DFT results

PdGe2 (Cmce, #64) (under uniaxial strain of +3% in the [001] direction) was studied in DFT-PBEsol, where its theoretical band gap equals 0.0 eV.
Within HSE06+D3, C6H6S6 (P21/c, #14) (under uniaxial strain of +1.6% in the [010] direction) is found to have a theoretical band gap of 3.6 eV.
Ti3InN (Pm-3m) (+2.4% biaxial strain in the (111) plane) was studied in HSEsol, where its theoretical band gap equals 0.0 eV.
RbKOsO2F4 (Cm, #8) (at 8 GPa) was studied in HSEsol, where its theoretical band gap equals 3.1 eV.